First-principles data

formula, case, functional, length of the new Si-Si bond in the product [Å]
Si(100)-(2×1):H with one H per dimer atom, "reaction Si-H* + SiH4 → Si-SiH3* + H2, 1.18 nm² cell", r²SCAN+rVV10, 2.34